NiPt [C2/m], Co substituting for Ni (next to 4 Ni and 8 Pt), 1 in 16 by HSE (remark: doubtful: the cells may be in different spin or electronic states, so their differences needn't come from the stated change) => DOS near EF (about ±0.4 eV) 0.323 states/eV per atom, electron spin polarization in an energy window around EF -21.65 %, M_tot per cell 21.27 Bohr magnetons, largest local spin magnetic moment μ_spin 2.392 Bohr magnetons
Cu2Ga2S3Te [C2], Sb substituting for S (site 1 of 2), 1 in 12 by vdW-DF2 => computed gap between the highest occupied and lowest unoccupied levels 0.000 eV